Computed values

DFT (r2SCAN) predicts that the (111) surface of SmSbS [P4/nmm] has an electron work function of 3.96 eV.